crystal; symmetry; method; remark; calculated bandgap energy [eV]
BaSr2CoO5; I4/mcm, No. 140; HSE06; -; 1.8
BaDyFe4O7; P21, No. 4; HSE06; 4f levels left out; 2.3
Na3Ta3WN8; R-3m, No. 166; HSE06; -; 1.9
Sc2Ti4O9; Cc, No. 9; r²SCAN+U; -; 1.2